LuAgS2 [I41md], at 1.5 GPa; mBEEF; mh* (harmonic average over directions) 0.568 m₀